Simulation summary

LAK on r2SCAN geometries predicts that an O atom (neighbours Ga at 1.89 Å (which has 4 O), Ga at 1.90 Å (4 O), Zn at 2.26 Å (5 O), In at 2.37 Å (4 O); 2.73 Å from the defect) at an O vacancy (charge +1; the missing O was bonded to 1 In and 2 Ga; nearest metals In at 2.1 Å, Ga at 2.1 Å, Ga at 2.8 Å, Ga at 3.2 Å and Ga at 3.3 Å) in amorphous In-Ga-Zn oxide (In:Ga:Zn = 1:3:2) (remark: not checked against measurements; a learned potential made the glass; it may ionize in a larger cell; this form is never the stable one in HSE06) has a Fermi contact coupling A_iso of ¹⁷O of -148 MHz, a ¹⁷O hyperfine principal value (smallest in magnitude) of -138 MHz, a ¹⁷O hyperfine tensor eigenvalue of second-largest magnitude of -138 MHz and a ¹⁷O hyperfine principal value (largest in magnitude) of -169 MHz. HSE06 on r2SCAN geometries predicts that an O atom (neighbours Ga at 1.94 Å (which has 4 O), Ga at 2.00 Å (4 O), Ga at 2.01 Å (4 O); 1.81 Å from the defect) at an O vacancy (charge +1; the missing O was bonded to 3 Ga; nearest metals Ga at 1.8 Å, Ga at 2.0 Å, Ga at 2.2 Å, Zn at 2.9 Å and Ga at 2.9 Å) in a-In–Ga–Zn–O with cation ratio In:Ga:Zn = 1:4:1 (remark: not checked against measurements; a learned potential made the glass; it may ionize in a larger cell; this form is never the stable one in HSE06) has a Fermi contact coupling A_iso of ¹⁷O of -125 MHz, a ¹⁷O hyperfine principal value (smallest in magnitude) of -118 MHz, a ¹⁷O hyperfine tensor eigenvalue of second-largest magnitude of -119 MHz and a ¹⁷O hyperfine principal value (largest in magnitude) of -137 MHz. r2SCAN predicts that an O atom (neighbours Ga at 1.85 Å (which has 4 O), Zn at 1.95 Å (4 O), Zn at 2.09 Å (4 O); H at 1.96 Å; 1.96 Å from the defect) at interstitial H (charge 0; as H on metal; nearest metals Zn at 1.7 Å, Ga at 2.4 Å, In at 2.7 Å, Zn at 2.8 Å and Ga at 2.9 Å) in amorphous InGaZnO4 (remark: a learned potential made the glass; the structure isn't a minimum in HSE06; this form is never the stable one in HSE06) has a Fermi contact coupling A_iso of ¹⁷O of -66.0 MHz, a ¹⁷O hyperfine principal value (smallest in magnitude) of -42.0 MHz, a ¹⁷O hyperfine tensor eigenvalue of second-largest magnitude of -43.0 MHz and a ¹⁷O hyperfine principal value (largest in magnitude) of -113 MHz. HSE06 on r2SCAN geometries predicts that an O atom (neighbours Ga at 1.82 Å (which has 3 O), Ga at 1.90 Å (6 O), In at 2.16 Å (6 O); 3.12 Å from the defect) at an O vacancy (charge +1; the missing O was bonded to 2 In and 2 Ga; nearest metals Ga at 1.7 Å, In at 2.0 Å, In at 2.4 Å, Ga at 2.5 Å and Ga at 3.4 Å) in amorphous indium-gallium oxide (1:2 In:Ga) (remark: not checked against measurements; a learned potential made the glass; this form is never the stable one in HSE06) has a Fermi contact coupling A_iso of ¹⁷O of -25.2 MHz, a ¹⁷O hyperfine principal value (smallest in magnitude) of -16.1 MHz, a ¹⁷O hyperfine tensor eigenvalue of second-largest magnitude of -16.5 MHz and a ¹⁷O hyperfine principal value (largest in magnitude) of -43.1 MHz. LAK on r2SCAN geometries predicts that an O atom (neighbours Zn at 1.95 Å (which has 4 O), Zn at 1.95 Å (4 O), Zn at 2.02 Å (4 O), In at 2.26 Å (6 O); 2.46 Å from the defect) at an O vacancy holding two H (charge +1; as two H on metals; the missing O was bonded to 2 In and 1 Ga; nearest metals Ga at 1.7 Å, In at 2.1 Å, Zn at 3.1 Å, In at 3.3 Å and Zn at 3.3 Å) in a-In–Ga–Zn–O with cation ratio In:Ga:Zn = 5:1:6 (remark: a learned potential made the glass; the structure isn't a minimum in HSE06; this form is never the stable one in HSE06) has a Fermi contact coupling A_iso of ¹⁷O of -48.2 MHz, a ¹⁷O hyperfine principal value (smallest in magnitude) of -29.7 MHz, a ¹⁷O hyperfine tensor eigenvalue of second-largest magnitude of -30.1 MHz and a ¹⁷O hyperfine principal value (largest in magnitude) of -84.7 MHz. r2SCAN gives an O atom (neighbours Ga at 1.83 Å (which has 4 O), Ga at 1.84 Å (3 O), Zn at 1.95 Å (4 O); 2.42 Å from the defect) at an O vacancy (charge +1; the missing O was bonded to 2 In and 1 Ga; nearest metals Ga at 1.8 Å, In at 2.5 Å, In at 2.5 Å, Zn at 2.9 Å and Ga at 3.0 Å) in a-In–Ga–Zn–O with cation ratio In:Ga:Zn = 2:3:1 (remark: not checked against measurements; a learned potential made the glass; it may ionize in a larger cell; this form is never the stable one in HSE06) a Fermi contact coupling A_iso of ¹⁷O of -104 MHz, a ¹⁷O hyperfine principal value (smallest in magnitude) of -95.0 MHz, a ¹⁷O hyperfine tensor eigenvalue of second-largest magnitude of -96.0 MHz and a ¹⁷O hyperfine principal value (largest in magnitude) of -123 MHz. r2SCAN predicts that an O atom (neighbours Ga at 1.85 Å (which has 4 O), Ga at 1.92 Å (3 O), Ga at 1.92 Å (5 O); 3.23 Å from the defect) at an O vacancy (charge +1; the missing O was bonded to 2 Ga; nearest metals Ga at 1.7 Å, Ga at 1.9 Å, Ga at 3.0 Å, Ga at 3.5 Å and Ga at 3.6 Å) in amorphous Ga2O3 (remark: not checked against measurements; a learned potential made the glass; this form is never the stable one in HSE06) has a Fermi contact coupling A_iso of ¹⁷O of -66.3 MHz, a ¹⁷O hyperfine principal value (smallest in magnitude) of -54.4 MHz, a ¹⁷O hyperfine tensor eigenvalue of second-largest magnitude of -54.9 MHz and a ¹⁷O hyperfine principal value (largest in magnitude) of -89.6 MHz. r2SCAN predicts that an O atom (neighbours Zn at 2.02 Å (which has 4 O), In at 2.21 Å (6 O), In at 2.22 Å (6 O), In at 2.22 Å (6 O); 2.7 Å from the defect) at an O vacancy holding two H (charge +1; as two H on metals; the missing O was bonded to 3 In; nearest metals In at 2.1 Å, In at 2.1 Å, In at 2.2 Å, Zn at 3.3 Å and Zn at 3.4 Å) in amorphous indium-zinc oxide (5:1 In:Zn) (remark: a learned potential made the glass; the structure isn't a minimum in HSE06; this form is never the stable one in HSE06) has a Fermi contact coupling A_iso of ¹⁷O of -25.6 MHz, a ¹⁷O hyperfine principal value (smallest in magnitude) of -10.5 MHz, a ¹⁷O hyperfine tensor eigenvalue of second-largest magnitude of -10.8 MHz and a ¹⁷O hyperfine principal value (largest in magnitude) of -55.6 MHz. r2SCAN predicts that an O atom (neighbours Ga at 1.89 Å (which has 3 O), Ga at 1.91 Å (5 O), In at 2.04 Å (6 O); 3.63 Å from the defect) at an O vacancy holding one H (charge 0; as H on metal; the missing O was bonded to 3 Ga; nearest metals Ga at 1.9 Å, Ga at 1.9 Å, Ga at 2.0 Å, Ga at 3.1 Å and Ga at 3.6 Å) in amorphous In-Ga oxide (In:Ga = 1:5) (remark: not checked against measurements; a learned potential made the glass; this form is never the stable one in HSE06) has a Fermi contact coupling A_iso of ¹⁷O of -67.9 MHz, a ¹⁷O hyperfine principal value (smallest in magnitude) of -57.0 MHz, a ¹⁷O hyperfine tensor eigenvalue of second-largest magnitude of -57.6 MHz and a ¹⁷O hyperfine principal value (largest in magnitude) of -89.0 MHz. r2SCAN predicts that an O atom (neighbours Ga at 1.87 Å (which has 4 O), Zn at 1.98 Å (4 O), Ga at 2.21 Å (4 O), Zn at 2.21 Å (4 O), Zn at 2.49 Å (5 O); 2.88 Å from the defect) at an O vacancy (charge +1; the missing O was bonded to 1 Ga and 2 Zn; nearest metals Zn at 1.8 Å, Ga at 1.8 Å, Ga at 2.8 Å, Zn at 2.9 Å and Zn at 3.4 Å) in a-In–Ga–Zn–O with cation ratio In:Ga:Zn = 1:3:6 (remark: not checked against measurements; a learned potential made the glass; it may ionize in a larger cell; this form is never the stable one in HSE06) has a Fermi contact coupling A_iso of ¹⁷O of -64.6 MHz, a ¹⁷O hyperfine principal value (smallest in magnitude) of -58.1 MHz, a ¹⁷O hyperfine tensor eigenvalue of second-largest magnitude of -58.4 MHz and a ¹⁷O hyperfine principal value (largest in magnitude) of -77.4 MHz. HSE06 on r2SCAN geometries predicts that an O atom (neighbours Ga at 1.86 Å (which has 3 O), Zn at 1.93 Å (4 O), In at 2.06 Å (5 O); 3.09 Å from the defect) at an O vacancy (charge +1; the missing O was bonded to 2 Ga and 1 Zn; nearest metals Zn at 1.8 Å, Ga at 1.9 Å, Ga at 2.3 Å, Ga at 2.9 Å and Ga at 3.6 Å) in amorphous In-Ga-Zn oxide (In:Ga:Zn = 1:2:1) (remark: not checked against measurements; a learned potential made the glass; this form is never the stable one in HSE06) has a Fermi contact coupling A_iso of ¹⁷O of -53.2 MHz, a ¹⁷O hyperfine principal value (smallest in magnitude) of -42.7 MHz, a ¹⁷O hyperfine tensor eigenvalue of second-largest magnitude of -43.4 MHz and a ¹⁷O hyperfine principal value (largest in magnitude) of -73.4 MHz. HSE06 on r2SCAN geometries predicts that an O atom (neighbours Zn at 2.05 Å (which has 4 O), In at 2.14 Å (3 O), In at 2.20 Å (6 O), In at 2.36 Å (6 O); 4.83 Å from the defect) at an O vacancy holding one H (charge 0; as H on metal; the missing O was bonded to 4 Zn; nearest metals Zn at 1.7 Å, Zn at 1.8 Å, Zn at 2.3 Å, Zn at 3.2 Å and Zn at 3.4 Å) in amorphous indium-zinc oxide (1:2 In:Zn) (remark: not checked against measurements; a learned potential made the glass; this form is never the stable one in HSE06) has a Fermi contact coupling A_iso of ¹⁷O of -44.6 MHz, a ¹⁷O hyperfine principal value (smallest in magnitude) of -28.5 MHz, a ¹⁷O hyperfine tensor eigenvalue of second-largest magnitude of -29.0 MHz and a ¹⁷O hyperfine principal value (largest in magnitude) of -76.2 MHz. LAK on r2SCAN geometries predicts that an O atom (neighbours Ga at 1.86 Å (which has 4 O), Zn at 1.87 Å (4 O), In at 2.16 Å (5 O); 3.18 Å from the defect) at an O vacancy (charge +1; the missing O was bonded to 1 In and 2 Zn; nearest metals In at 2.0 Å, Zn at 2.1 Å, Zn at 2.2 Å, In at 3.3 Å and Ga at 3.5 Å) in amorphous In-Ga-Zn oxide (In:Ga:Zn = 3:1:2) (remark: not checked against measurements; a learned potential made the glass; this form is never the stable one in HSE06) has a Fermi contact coupling A_iso of ¹⁷O of -46.1 MHz, a ¹⁷O hyperfine principal value (smallest in magnitude) of -32.3 MHz, a ¹⁷O hyperfine tensor eigenvalue of second-largest magnitude of -32.5 MHz and a ¹⁷O hyperfine principal value (largest in magnitude) of -73.6 MHz. HSE06 on r2SCAN geometries gives an O atom (neighbours Ga at 1.80 Å (which has 4 O), In at 2.13 Å (5 O), In at 2.15 Å (5 O); 3.21 Å from the defect) at an O vacancy (charge +1; the missing O was bonded to 3 In and 1 Zn; nearest metals Zn at 1.8 Å, In at 2.1 Å, In at 2.2 Å, In at 2.8 Å and Zn at 3.0 Å) in a-In–Ga–Zn–O with cation ratio In:Ga:Zn = 5:1:3 (remark: not checked against measurements; a learned potential made the glass; it may ionize in a larger cell; this form is never the stable one in HSE06) a Fermi contact coupling A_iso of ¹⁷O of -70.4 MHz, a ¹⁷O hyperfine principal value (smallest in magnitude) of -64.6 MHz, a ¹⁷O hyperfine tensor eigenvalue of second-largest magnitude of -64.6 MHz and a ¹⁷O hyperfine principal value (largest in magnitude) of -82.0 MHz. LAK on r2SCAN geometries predicts that an O atom (neighbours Ga at 2.10 Å (which has 4 O), In at 2.13 Å (6 O), In at 2.28 Å (5 O), In at 2.29 Å (7 O); 3.08 Å from the defect) at an O vacancy (charge +1; the missing O was bonded to 1 In and 2 Ga; nearest metals Ga at 1.7 Å, Ga at 1.7 Å, In at 2.6 Å, In at 3.6 Å and In at 3.9 Å) in amorphous indium-gallium oxide (1:1 In:Ga) (remark: not checked against measurements; a learned potential made the glass; this form is never the stable one in HSE06) has a Fermi contact coupling A_iso of ¹⁷O of -43.1 MHz, a ¹⁷O hyperfine principal value (smallest in magnitude) of -33.4 MHz, a ¹⁷O hyperfine tensor eigenvalue of second-largest magnitude of -33.5 MHz and a ¹⁷O hyperfine principal value (largest in magnitude) of -62.6 MHz. HSE06 on r2SCAN geometries gives an O atom (neighbours Ga at 1.86 Å (which has 4 O), Zn at 1.96 Å (3 O), In at 2.09 Å (5 O); 2.67 Å from the defect) at an O vacancy (charge +1; the missing O was bonded to 1 In and 2 Zn; nearest metals Zn at 1.6 Å, Zn at 1.7 Å, Zn at 2.7 Å, In at 3.0 Å and In at 3.1 Å) in a-In–Ga–Zn–O with cation ratio In:Ga:Zn = 1:1:4 (remark: not checked against measurements; a learned potential made the glass; it may ionize in a larger cell; this form is never the stable one in HSE06) a Fermi contact coupling A_iso of ¹⁷O of -31.8 MHz, a ¹⁷O hyperfine principal value (smallest in magnitude) of -24.0 MHz, a ¹⁷O hyperfine tensor eigenvalue of second-largest magnitude of -24.3 MHz and a ¹⁷O hyperfine principal value (largest in magnitude) of -47.1 MHz.